{"formula": "gas-phase ion-pair formation e⁻ + CrO2(NMe2)2 → CrO(NMe2)2⁺ + O⁻ + e⁻", "xc": "r2SCAN-D4//ωB97X-D3(BJ)", "remark": "not checked against measurements; the double hybrid and the other functionals disagree", "thermodynamic threshold energy at 0 K [eV]": 10.77}
{"formula": "amorphous ternary oxide containing indium and zinc in a mole ratio of 1 to 3", "case": "O atom (bonded to 1 In and 3 Zn; 3.08 Å from the defect) at interstitial H (charge +1; as a hydroxyl; nearest metals Zn at 2.3 Å, In at 2.5 Å, In at 2.5 Å, In at 2.7 Å and In at 2.8 Å)", "xc": "HSE06 on r2SCAN geometries", "remark": "such values missed their lab check; a learned potential made the glass; the sign means little, as η is near 1", "¹⁷O quadrupolar coupling constant C_Q [MHz]": -1.75}
{"formula": "alpha-Al2O3", "case": "Ge_Al-Ca_Al, charge +1, spin 1/2, about C1 symmetry, nucleus: Al with 6 O at 1.80 to 2.18 Å, 2.18 Å from the atom with the most spin", "xc": "HSE06", "remark": "the isotropic part lacks core polarization", "isotropic ²⁷Al HFCC [MHz]": -23.3, "b(²⁷Al) = (A_∥ − A_iso)/2 [MHz]": 0.48}
{"formula": "a single Cl adatom on bare ZrN(100)", "xc": "r2SCAN+rVV10", "remark": "this method missed its lab check on barriers; the program warned about an electronic state", "surface migration energy by the hopping mechanism, easiest direction [eV]": 0.189}
{"formula": "AlN", "case": "C_Al defect, net magnetization 1 μB (q = +2), 0 μB (q = +1)", "xc": "DD-r2SCAN", "remark": "such values missed their lab check", "vertical emission energy for radiative electron capture at charge state +2 [eV]": 4.28, "vertical photoionization energy for hole emission from charge state +2 [eV]": 2.37}
{"formula": "bare TiSi2 (001) substrate (C54 phase)", "case": "O atom (bonded to Si and Ti of the surface) of reacted SOCl2 (split into S (on Si and Ti), O (on Si and Ti) and 2 × Cl (on Ti)), adsorbed at a surface density of 0.64 × 10¹⁴ per cm²", "xc": "r2SCAN on r2SCAN+rVV10 geometries", "remark": "the thin slab distorts; the surface is metastable, as it has a lower form; other products may be lower", "Bader effective charge of oxygen in the ground state [e]": -1.42, "QTAIM charge of O in the presence of the core hole, including the hole's charge [e]": -0.90, "core-hole-induced increase in the adsorbate's Bader electron count (overestimates CT)": 0.53}
{"formula": "initially bare amorphous HfO2, then modified (O replaced by 2 Br: 0.8 per nm²)", "case": "recoil ejection of Br from the surface, kick along the outward normal to the Br atom, which has 2 Br-Hf bonds to the surface and lies 0.40 Å below the highest atom, 1.19 nm² cell at 0 K, one trajectory after a recoil of 6.696 eV", "xc": "r2SCAN molecular dynamics", "remark": "the fragment may still share charge with the slab where its flight was stopped; a learned potential made the glass", "Br kinetic energy perpendicular to the surface at 116.64 fs [eV]": 2.04, "Br kinetic energy perpendicular to the surface at 140.64 fs [eV]": 1.78}
{"formula": "amorphous ternary oxide containing indium and zinc in a mole ratio of 2 to 1", "case": "H atom (neighbours Zn at 1.81 Å (which has 3 O), In at 1.85 Å (4 O); nearest O at 2.52 and 2.64 Å) at interstitial H (charge -1; as H on metal; nearest metals Zn at 1.8 Å, In at 1.9 Å, Zn at 2.3 Å, Zn at 2.9 Å and In at 3.5 Å)", "xc": "HSE06 on r2SCAN geometries", "remark": "such values missed their lab check, which had only other elements; a learned potential made the glass; usually not the lowest form at this charge", "²H NMR quadrupolar coupling parameter C_Q [MHz]": 0.062, "asymmetry η_Q of the quadrupole coupling tensor": 0.22}
{"formula": "MoOF4 on the (110) surface of molybdenum precovered with 3.6 C2H5 species per nm²", "case": "1.12 nm² of surface per periodic cell", "xc": "rev-vdW-DF2", "remark": "the layer rearranges into a higher form than its reference, and a lower one may exist; it may split as it lands", "net Bader charge of the adsorbate [e]": -2.20, "Δφ on adsorption [eV]": 0.68, "upper end of the adsorbate's harmonic vibrational spectrum [cm-1]": 551}
{"formula": "MoCl4_ads + H_ads → MoCl3_ads + HCl_ads on the Si-terminated tetragonal MoSi2(112) surface pre-covered by 7.3 hydrogen atoms per square nanometre", "case": "1.24 nm² of surface per periodic cell", "xc": "harmonic transition-state theory on RPBE//rev-vdW-DF2", "remark": "the barrier may be too high, as the path starts above the reactants' lowest state; the surface itself rearranges; the layer rearranges into a higher form than its reference, and a lower one may exist; the barrier may be too low, as DFT didn't follow the whole path; only an estimate, as no saddle converged; may be too fast, as any rise to the separated fragments isn't counted", "lg(k_f/s⁻¹) at 200 °C, site-normalised, unit coverages": -2.8, "lg(k_f/s⁻¹) at 300 °C, site-normalised, unit coverages": 0.1, "lg(k_f/s⁻¹) at 400 °C, site-normalised, unit coverages": 2.1}
{"formula": "Si(100)-(2×1):Cl with Cl–Si–Si–Cl dimers", "case": "Cl atom (in AlCl2; bonded to Al; one of 2 alike) of reacted AlMeCl2 (split into AlCl3 (with Cl from the slab, with no bond to the surface) and CH3 (on Si)), adsorbed at a surface density of 0.85 × 10¹⁴ per cm²", "xc": "PBEsol ΔSCF on r2SCAN+rVV10 geometries", "remark": "its lab check passed, but had no case like this; other products may be lower", "binding energy E_b of the chlorine 2p3/2 level with respect to the vacuum level of the surface without adsorbates (calibrated to one measured line) [eV]": 204.91}
{"formula": "tetragonal NbAl3", "sg": "I4/mmm", "case": "iridium diffusing by the vacancy mechanism, on the Al sublattice, in a pair with one Al vacancy", "xc": "PBEsol on r2SCAN geometries", "remark": "not checked against measurements", "solute–vacancy binding energy (positive = attractive) [eV]": -0.21}
{"formula": "surface reaction CH3CH2I_ads → C2H5_ads + I_ads on Rh(111) with 9.9 × 10¹⁴ cm⁻² of preadsorbed F", "case": "1.01 nm² of surface per periodic cell", "xc": "rev-vdW-DF2", "remark": "not checked against measurements", "reaction energy at infinite separation of the adsorbed species [eV]": -0.52}
{"formula": "first intermediate in the cleavage of the Si–N bond of the SiCN cluster model Si(CH3)2(NH2)-NHSiH3 by H2PO4⁻ in water", "case": "3 further explicit waters, etchant at 1 mol/L, associative path; at this point: adduct", "xc": "ωB97M-V/SMD//B3LYP-D4", "Wiberg bond order between the central Si and the leaving N": 0.76, "partial charge on the central Si from IAO population analysis [e]": 1.57, "IAO charge on the leaving N [e]": -1.15, "WBI of the newly formed Si–O bond": 0.50}
{"formula": "second intermediate in the aqueous cleavage of the Si-Si bond of SiH2-Si on an edge of a ten-atom cage cut from silicon and capped with H, as on a (100) face (a cluster model of silicon) by NH2O⁻", "case": "3 further explicit waters, etchant at 1 mol/L, associative path; at this point: with the bond broken and a new group on the center", "xc": "ωB97M-V/SMD//B3LYP-D4", "Wiberg bond order (WBO) of the silicon–silicon bond to the leaving group": 0.39, "partial charge on the central Si from IAO population analysis [e]": 0.70, "IAO charge on the leaving Si [e]": -0.27, "WBI of the newly formed Si–O bond": 0.54}
{"formula": "adsorbate-free Ir (111) facet", "case": "C atom (in C5H7O2; bonded to 3 H and C; one of 2 alike) of the adsorbed product of the step Cu(acac)2 → Cu(acac)* + acac*, adsorbed at a surface density of 0.98 × 10¹⁴ per cm²", "xc": "PBEsol ΔSCF on r2SCAN+rVV10 geometries", "remark": "not checked against measurements; the product may have lower forms", "XPS chemical shift of C 1s vs. C bonded to 4 H in CH4(g) (adsorbate-free surface work function added) [eV]": -0.46}
{"formula": "rock salt AlN with In on 16.7% of the cation sites and Y on 16.7% of the cation sites", "case": "stress-free, one quasi-random Al32In8Y8N48 cell", "xc": "LDA", "remark": "not checked against measurements", "a-axis lattice parameter [Å]": 4.308}
{"formula": "interstitial O near the interface of SiO2 on the polar faces of Al0.25Ga0.75N", "case": "0.5 Å into the amorphous SiO2 from interface 2, the N face, (000-1), of Al0.25Ga0.75N against SiO2, bonded to 1 Ga + 1 Si at charge +2, bonded to 1 Ga + 1 Si at charge -2", "xc": "r2SCAN", "remark": "one site in one model; a metastable level in HSE06; includes a wider rearrangement of the stack; an unsure charge correction; its depth differs with its charge; the same calculation in HSE06 missed its lab check", "(-1/-2) charge transition level above the VBM of Al0.25Ga0.75N [eV]": 0.42}
{"formula": "β-Si3N4 (0001) with surface densities of 6.0 F and 6.0 NH per square nanometre", "case": "one impact of a neutral 50 eV Ar atom, at normal incidence onto a 0 K slab, aimed 0.1 Å from the highest Si, flight line 0.93 Å from F (1.1 Å above the top) and 0.10 Å from Si (0.1 Å below the top), depth below the top host atom, heights above it negative", "xc": "r2SCAN molecular dynamics", "remark": "one trajectory, not a mean", "instantaneous separation r between the projectile and its nearest neighbour at 0.8 fs [Å]": 3.22, "instantaneous separation r between the projectile and its nearest neighbour at 5 fs [Å]": 2.61, "instantaneous separation r between the projectile and its nearest neighbour at 9.2 fs [Å]": 2.02, "instantaneous separation r between the projectile and its nearest neighbour at 13.6 fs [Å]": 1.57, "instantaneous separation r between the projectile and its nearest neighbour at 18.7 fs [Å]": 1.64, "instantaneous separation r between the projectile and its nearest neighbour at 25 fs [Å]": 1.53}
{"formula": "HfZrO4", "sg": "Pc", "case": "V_O-V_O, O sites coordinated by 2 Hf + 2 Zr (mean bond 2.19 Å) and by 2 Hf + 2 Zr (mean bond 2.19 Å), magnetic moment 0 μB for q = 0 and 1 μB for q = -1, q = 0 in its metastable geometry", "xc": "HISS", "remark": "one charge is never the lowest (negative U)", "ΔQ (0/-1) [amu^½ Å]": 1.97, "maximum atomic displacement between charge states 0 and -1 [Å]": 0.12}
{"formula": "Ru", "sg": "P63/mmc", "case": "cleavage through a sheet of V on Ru sites in the (0001) plane, 3.95 V per nm² or 1 per 4 primitive cells of the plane, neutral cell, cut between atomic planes 2.13 Å apart, with V on the relaxed surface after cleaving", "xc": "r2SCAN", "remark": "r2SCAN probably overstates the clean faces' magnetism", "work function Φ (of the face with V) [eV]": 4.85}
{"formula": "amorphous 2:3:1 indium-gallium-zinc oxide", "case": "In atom (neighbours O at 2.13, 2.14, 2.14, 2.21 and 2.21 Å; H at 1.92 Å; nearest metal Ga at 3.17 Å; 1.92 Å from the defect) at interstitial H (charge -1; as H on metal; nearest metals In at 1.9 Å, In at 1.9 Å, In at 2.8 Å, Ga at 3.0 Å and Ga at 3.1 Å)", "xc": "r2SCAN", "remark": "not checked against measurements; a learned potential made the glass; usually not the lowest form at this charge; includes a lasting rearrangement of the glass; without the cell's charged background, about 0.2 eV higher per unit of positive charge; with the core hole its sign may differ", "In 1s XPS binding energy shift (initial-state approximation) referenced to the mean of all In sites in the defect-free film [eV]": -0.49, "initial-state contribution to the In 1s binding energy shift, referenced to the same atom with no defect present [eV]": -0.42}
{"formula": "the aqueous cleavage of the Si-O bond of Si(OH)2F-OSiH3 (a cluster model of SiO2) by OH⁻", "case": "6 further explicit waters, etchant at 1 mol/L, an alternative to the lowest path found, associative path", "xc": "ωB97M-V/C-PCM//B3LYP-D4", "remark": "this method missed its lab check", "effective activation Gibbs energy at 25 °C (maximum rise above the lowest preceding minimum, reactants included) [kJ mol⁻¹]": 55.5}
{"formula": "β-Ga2O3", "sg": "C2/m", "case": "Fe_Ga-F_O, charge +1, spin 5/2, on the O site with 3 Ga at a mean 1.91 Å and the Ga site with 6 O at a mean 2.00 Å, about C1 symmetry, nucleus: O with 3 Ga at 1.87 to 2.12 Å and 1 Fe at 1.98 Å, 1.98 Å from the atom with the most spin", "xc": "r2SCAN on HSE06 geometries", "remark": "in a test radical the isotropic part was over 25% off the all-electron value", "isotropic hyperfine parameter a for ¹⁷O [MHz]": -14.6, "¹⁷O dipolar hyperfine coupling T (A∥ = a_iso + 2T) [MHz]": -3.72}